When a substitutional Mn dopant in bcc elemental iron (1 in 32) is calculated with DFT-PBE, the lattice constant a is 2.830 Å, the mean distance from the doped site to its 8 nearest neighbours is 2.438 Å and the change in volume per atom is -0.031 %.
We ran SCAN on orthorhombic NbPt2Al3 in Pmc21 and found that its density of states within about 0.4 eV of the Fermi level is 0.427 states/eV per atom.
We ran LAK on a neutral C interstitial in tetragonal NbMoRu6 in P4/mmm (under +2% of biaxial strain in the (001) plane, 32-atom cell) and found that its density of states within about 0.4 eV of the Fermi level is 0.867 states/eV per atom.
When the (001) facet of monoclinic ZnTa2O6 (zinc tantalate) in C2 (11.7 Å film) is calculated with DFT-PBEsol, the mean distance to the nearest neighbour is 1.867 Å, the distance between the film's outermost nuclei is 11.50 Å and the shortest distance between two atoms is 1.788 Å.